Compound & System & Theory & Remark & ⁹¹Zr anisotropic hyperfine coupling constant b (A∥ = a + 2b) [MHz] \\
\hline
m-zirconium(IV) oxide & Ir_Zr center, charge 0, spin 1/2, about C1 symmetry, nucleus: Zr with 7 O at 2.05 to 2.26 Å, 3.2 Å from the atom with the most spin & PBEsol on HSE06 geometries & hardly checked against measurements for such a metal; the isotropic part lacks core polarization & -1.80 \\